First-principles data

Formula, Space group, Case, Method, Remark, Result
Al7BN8, Cm, "Mo_i defect, alloy with ordered site occupancies", r2SCAN with HSE06 band edges, a lower state may be missing; less sure for a partly filled d or f shell; an unsure finite-size correction; the host's gap may be too narrow, (5+/3+) CTL above the VBM 1.10 eV; (5+/3+) CTL below the CBM 3.98 eV; (3+/2+) CTL above the VBM 1.28 eV; (3+/2+) CTL below the CBM 3.80 eV
4H-SiC, P63mc, "nearest-neighbor O_C–Ti_Si pair, most favourable atomic arrangement for each defect charge", HSE, not checked against measurements, "(2+/+) CTL above the VBM 1.56 eV; rate of change with pressure of E_T − E_V for the (+2/+1) level 8 meV/GPa; pressure coefficient of the (+2/+1) transition level relative to the conduction band, as depth below the CBM -6 meV/GPa"
ZnTe, F-43m, interstitial Mn, r2SCAN+rVV10 with HSE06 band edges, "a lower state may be missing; the guest may have taken a host atom's site; spin-orbit coupling matters here, and is left out; less sure for a partly filled d or f shell", (2+/+) CTL above the VBM 0.89 eV; (2+/+) CTL below the CBM 1.44 eV; (+/0) CTL above the VBM 1.41 eV; (+/0) CTL below the CBM 0.92 eV
Zn4SeS3, P-43m, "Ru on Zn's site, an ordered alloy", r2SCAN with HSE06 band edges, less sure for a partly filled d or f shell; the host's gap may be too narrow, (2+/+) CTL above the VBM 0.66 eV; (2+/+) CTL below the CBM 2.37 eV; (+/0) CTL above the VBM 1.29 eV; (+/0) CTL below the CBM 1.74 eV; (0/-) CTL above the VBM 2.07 eV; (0/-) CTL below the CBM 0.96 eV
monoclinic Ga2O3, -, "nearest-neighbor N_O–H_i pair, at the O site with 3 Ga neighbors (average distance 1.91 Å), spin moment 1 μB in the +3 charge state and 0 μB in the +2 charge state, with the +2 charge state in a metastable structure", r²SCAN, the pair isn't bound at some charges; this method missed its lab check, (3+/2+) CTL above the VBM 0.95 eV; (3+/2+) CTL below the CBM 2.07 eV
sinoite (Si2N2O), -, "Fe_Si defect, μ_tot(q = -1) = 5 μB, μ_tot(q = -2) = 4 μB", HISS, this method missed its lab check, (-/2-) CTL above the VBM 4.93 eV; (-/2-) CTL below the CBM 2.50 eV
Si2CN4, Aea2, W_C defect, G₀W₀@r2SCAN + r2SCAN relaxation energies, "spin-orbit coupling matters here, and is left out; less sure for a partly filled d or f shell; an unsure finite-size correction; the carriers may be the host's own; a charge may not be stable; the host's gap may be too narrow; not converged with the cell's size; not checked against measurements", (2-/3-) CTL above the VBM 5.79 eV
hafnon (HfSiO4), -, Se_O defect, G₀W₀@r2SCAN + r2SCAN relaxation energies, an unsure finite-size correction; a charge may not be stable; the host's gap may be too narrow; not converged with the cell's size; not checked against measurements, (6+/5+) CTL above the VBM 1.62 eV; (5+/4+) CTL above the VBM 1.62 eV
GaN, -, "nearest-neighbor P_N–Ga_i pair, M_tot = 0 μ_B at q = +3, M_tot = 1 μ_B at q = +2, metastable state at q = +3", HSE, one charge is never the lowest (negative U), (3+/2+) CTL above the VBM 1.88 eV; (3+/2+) CTL below the CBM 1.33 eV
wurtzite AlN, P63mc, "Sc on Al's site next to Ti on Al's site, in its lowest form at each charge", DD-r2SCAN, its two charges lie on unlike sites or axes; not checked against measurements, "(0/-) CTL above the VBM 5.28 eV; rate of change with pressure of E_T − E_V for the (0/-1) level 14 meV/GPa; pressure coefficient of the (0/-1) transition level relative to the conduction band, as depth below the CBM 30 meV/GPa"
luzonite Ga3AlAs4, P-43m, "interstitial Fe, an ordered alloy", DD-RSH-CAM, a lower state may be missing; a less sure level; may be too deep; less sure for a partly filled d or f shell; this method missed its lab check, (+/0) CTL above the VBM 1.79 eV; (+/0) CTL below the CBM 0.10 eV
rhombohedral LaAlO3, -, Ta_i defect, G₀W₀@r2SCAN + r2SCAN relaxation energies, "a lower state may be missing; the guest may have taken a host atom's site; spin-orbit coupling matters here, and is left out; less sure for a partly filled d or f shell; r2SCAN misplaces the host's 4f levels; an unsure finite-size correction; the host's gap may be too narrow; not converged with the cell's size; not checked against measurements", (5+/4+) CTL above the VBM 3.61 eV